Simulation summary

* reaction Mo((CH3)3CN)2(N(CH3)2)2* → Mo((CH3)3CN)2(N(CH3)2)* + N(CH3)2* on Mo(321) precovered with 3.0 N(CH3)2 per nm², surface cell area 1.67 nm²: optB88-vdW//rev-vdW-DF2 (remark: the same calculation in rev-vdW-DF2 missed its lab check on clean surfaces' barriers; the program warned about an electronic state; an adsorbed state may be short-lived) barrier height from the adsorbed reactant to the transition state 1.21 eV
* the reaction Ru(cymene)(tmm)* → Ru(CH2C(CH)CH2)(cymene)* + H* on Ru(0001) precovered with 10.1 H per nm², 1.59 nm² cell, cymene: p-cymene, tmm: trimethylenemethane: optB88-vdW//rev-vdW-DF2 (remark: the same calculation in rev-vdW-DF2 missed its lab check on clean surfaces' barriers; the search may have missed a lower arrangement of the layer) barrier height from the adsorbed reactant to the transition state 0.32 eV
* reaction Ir(Me-amd)(CO)2* → Ir(Me-amd)(CO)* + CO* on Ir(111) precovered with 6.2 CH3 per nm², 1.61 nm² cell, Me-amd: N,N'-dimethylacetamidinate: r²SCAN+rVV10//rev-vdW-DF2 (remark: the same calculation in rev-vdW-DF2 missed its lab check on clean surfaces' barriers) barrier height from the adsorbed reactant to the transition state 0.33 eV, saddle-point energy with respect to the gaseous reactant -2.07 eV, difference in gas-referenced transition-state energy between the covered and clean surfaces (covered − clean) 1.93 eV
* surface step CNH* → NH* + C* over Al/Cu-terminated θ-CuAl2(101): RPBE//rev-vdW-DF2 barrier height from the adsorbed reactant to the transition state 0.92 eV
* Hf(N(CH3)2)2(Cp)* → Hf(N(CH3)2)2* + (Cp)* on the Hf/N-terminated HfN(100) surface: optB88-vdW//rev-vdW-DF2 (remark: the same calculation in rev-vdW-DF2 missed its lab check; the barrier may be too low, as DFT didn't follow the whole path; a much lower path may exist; DFT didn't follow the whole path) barrier height from the adsorbed reactant to the transition state 1.17 eV
* the reaction Al(N(CH3)2)3* → Al(N(CH3)2)2* + N(CH3)2* on Al/Ni-terminated NiAl(110) precovered with 6.1 Cl per nm², 1.64 nm² cell: rev-vdW-DF2 (remark: this method missed its lab check on clean surfaces' barriers; the layer rearranges into a higher form than its reference, and a lower one may exist; the search may have missed a lower arrangement of the layer) barrier height from the adsorbed reactant to the transition state 0.91 eV, saddle-point energy with respect to the gaseous reactant -1.49 eV, difference in gas-referenced transition-state energy between the covered and clean surfaces (covered − clean) 0.39 eV
* (CH3)2NNH2(a) → N(CH3)2(a) + NH2(a) on chlorine-precovered rhodium (111) at 6.0 Cl nm⁻², surface cell area 1.01 nm²: r²SCAN+rVV10//rev-vdW-DF2 (remark: the same calculation in rev-vdW-DF2 missed its lab check on clean surfaces' barriers; the layer rearranges into a higher form than its reference, and a lower one may exist; the slab's lower magnetic state isn't used) barrier height from the adsorbed reactant to the transition state 0.92 eV, difference in gas-referenced transition-state energy between the covered and clean surfaces (covered − clean) 0.63 eV
* CH2NH2(ads) → CH2NH(ads) + H(ads) on Al/Cu-terminated η2-CuAl(001) in the b < c < a axis setting: rev-vdW-DF2 (remark: this method missed its lab check) barrier height from the adsorbed reactant to the transition state 1.16 eV
* reaction Al(C2H5)3* → Al(C2H5)2* + C2H5* on Al-terminated RuAl(100) precovered with 2.5 acac per nm², 1.61 nm² cell, acac: acetylacetonate: RPBE//rev-vdW-DF2 (remark: the reactant is unbound in this method, so this means little) barrier height from the adsorbed reactant to the transition state 1.18 eV
* reaction Ti(N(CH3)2)2Cl2* → Ti(N(CH3)2)2Cl* + Cl* on Si-terminated C54-TiSi2(111) precovered with 8.8 Si per nm², surface cell area 1.36 nm²: rev-vdW-DF2 (remark: this method missed its lab check on clean surfaces' barriers; DFT didn't follow the whole path) barrier height from the adsorbed reactant to the transition state 0.55 eV, saddle-point energy with respect to the gaseous reactant -0.31 eV